{"formula": "SnGe2Si4", "sg": "R3m", "case": "neutral Si vacancy (site 5 of 8), 42-atom cell, from the pure elements", "xc": "DFT (PBEsol)", "remark": "doubtful: it relaxed to a cell whose proportions differ from the given one's by over 8%", "formation enthalpy [eV]": 1.0}
{"formula": "HfPt3S2Se6", "sg": "Cm", "case": "neutral Se vacancy (site 4 of 6), 24-atom cell, from the pure elements", "xc": "r²SCAN+D3(BJ)-ATM", "remark": "doubtful: it includes the strain energy of another functional's geometry", "formation enthalpy [eV]": 2.2}